Simulation summary

amorphous HfO2 with 6.7 OH/nm², reaction O-[C6H15Si]* + HfCp(NMe2)3 → O-Hf(C5H5)(NMe2)2* + [C6H15Si]NMe2 (HfCp(NMe2)3 = (cyclopentadienyl)tris(dimethylamido)hafnium) at a full inhibitor layer of butyl(dimethylamino)dimethylsilane (bound by SiMe2(nBu)(NMe2) + H* → SiC6H15* + C2H7N; 2.5 per nm²), 1.19 nm² cell, gas at 10 Pa; transition-state theory on rev-vdW-DF2//r²SCAN+rVV10 (remark: not checked against measurements; from a constrained structure, not a true saddle; one patch of a glass that a learned potential made; with estimated vibrations); Arrhenius activation energy of the reaction from the adsorbed state (250 °C) 4.48 eV; log10 of the rate constant of the reaction from the adsorbed state in s⁻¹ (250 °C) -35.0; log10 of the reaction probability per collision (250 °C) -48.5
amorphous SiO2 with 4.1 OH per nm², reaction O-H* + Hf(NO3)4 → O-Hf(NO3)3* + HNO3 at a full inhibitor layer of acetic acid (bound by AcOH + OH* → C2H3O2* + H2O; 3.4 per nm²), less one molecule per cell,, 1.45 nm² cell, gas at 10 Pa; transition-state theory on rev-vdW-DF2//r²SCAN+rVV10 (remark: not checked against measurements; one patch of a glass that a learned potential made; the slab has a lower form; with estimated vibrations); Arrhenius activation energy of the reaction from the adsorbed state (250 °C) 0.80 eV; log10 of the rate constant of the reaction from the adsorbed state in s⁻¹ (250 °C) 5.4; log10 of the reverse rate constant in s⁻¹ (250 °C) 12.9; log10 of the reaction probability per collision (250 °C) -3.1
bare copper(111), reaction [C5H9O2]* + HfCl4 → Cl* + [C5H9O2]HfCl3* at a full inhibitor layer of pivalic acid (bound by tBuCOOH → C5H9O2* + ½ H2; 3.4 per nm²), 1.48 nm² cell, gas at 10 Pa; transition-state theory on rev-vdW-DF2//r²SCAN+rVV10 (remark: not checked against measurements; from a constrained structure, not a true saddle; the top may be a constrained point on the way into the layer; with estimated vibrations); Arrhenius activation energy of the reaction from the adsorbed state (250 °C) 0.86 eV; log10 of the rate constant of the reaction from the adsorbed state in s⁻¹ (250 °C) 5.3; log10 of the forward rate per site in s⁻¹, ignoring the reverse reaction (250 °C) -5.2
amorphous Al2O3 with 7.2 OH/nm², reaction O-H* + MoCp2H2 → O-MoH2(C5H5)* + CpH (MoCp2H2 = bis(cyclopentadienyl)dihydridomolybdenum) at a full inhibitor layer of acetylacetone (enol) (bound by Hacac + OH* → C5H7O2* + H2O; 3.6 per nm²), 1.11 nm² cell, gas at 10 Pa; transition-state theory on r²SCAN+rVV10 (remark: not checked against measurements; from a constrained structure, not a true saddle; one patch of a glass that a learned potential made; the slab has a lower form; with estimated vibrations); Arrhenius activation energy of the reaction from the adsorbed state (250 °C) 4.74 eV; log10 of the prefactor of the reaction from the adsorbed state in s⁻¹ (250 °C) 12.3; log10 of the rate constant of the reaction from the adsorbed state in s⁻¹ (250 °C) -33.4; log10 of the reaction probability per collision (250 °C) -45.3
bare Ru(0001), reaction tBuCOOH → O2CtBu* + H* (by O-H scission; tBuCOOH = pivalic acid), 1.01 nm² cell, gas at 10 Pa; transition-state theory on rev-vdW-DF2//r²SCAN+rVV10 (remark: this method missed its lab check on sticking probabilities); Arrhenius activation energy of the reaction from the adsorbed state (250 °C) 0.24 eV; log10 of the rate constant of the reaction from the adsorbed state in s⁻¹ (250 °C) 10.6; log10 of the reverse rate constant in s⁻¹ (250 °C) 0.4; log10 of the reaction probability per collision (250 °C) 0.0
amorphous TiO2 with 4.1 OH/nm², reaction O-H* + Ru(dmbd)(CO)3 → O-Ru(CO)3(dmbd·H)* (Ru(dmbd)(CO)3 = tricarbonyl(2,3-dimethylbutadiene)ruthenium), 1.46 nm² cell, gas at 10 Pa; transition-state theory on optB88-vdW//r²SCAN+rVV10 (remark: r2SCAN+rVV10 missed its lab check on sticking probabilities; a lower path may exist; one patch of a glass that a learned potential made); Arrhenius activation energy of the reaction from the adsorbed state (250 °C) 0.71 eV; log10 of the rate constant of the reaction from the adsorbed state in s⁻¹ (250 °C) 5.7; log10 of the reverse rate constant in s⁻¹ (250 °C) 9.5; log10 of the forward rate per site in s⁻¹, ignoring the reverse reaction (250 °C) 1.8
hydroxylated m-ZrO2(-111) slab carrying 4.5 bridging OH per nm², reaction [C4H10O3P]H* + Hf(NMe2)4 → [C4H10O3P]Hf(NMe2)3* + HNMe2 (Hf(NMe2)4 = tetrakis(dimethylamido)hafnium) at a full inhibitor layer of butylphosphonic acid (bound by BuPO3H2 + OH* → PC4H10O3* + H2O; 4.5 per nm²), less one molecule per cell,, 1.33 nm² cell, gas at 10 Pa; transition-state theory on ωB97M-V//r²SCAN+rVV10 (remark: not checked against measurements; from a constrained structure, not a true saddle; the reference layer relaxed to a lower form; the top may be a constrained point on the way into the layer; with estimated vibrations); Arrhenius activation energy of the reaction from the adsorbed state (250 °C) 0.02 eV; log10 of the rate constant of the reaction from the adsorbed state in s⁻¹ (250 °C) 6.8; log10 of the reaction probability per collision (250 °C) -4.5
amorphous Si3N4 with 4.3 NH2 and 4.3 NH per nm², reaction C6H4N3* + H2O → benzotriazole + OH* at a full inhibitor layer of benzotriazole (bound by benzotriazole + NH2* → C6H4N3* + NH3; 3.4 per nm²), 1.16 nm² cell, gas at 10 Pa; transition-state theory on rev-vdW-DF2//r²SCAN+rVV10 (remark: r2SCAN+rVV10 missed its lab check on layers' densities and losses; its edge-sharing tetrahedra may be unusually reactive; one patch of a glass that a learned potential made; the saddle covers only part of the step; the slab has a lower form; the top comes before the co-reactant splits); Arrhenius activation energy of the reaction from the adsorbed state (250 °C) 1.69 eV; log10 of the rate constant of the reaction from the adsorbed state in s⁻¹ (250 °C) -5.1; log10 of the reverse rate constant in s⁻¹ (250 °C) -5.4; log10 of the reaction probability per collision (250 °C) -16.4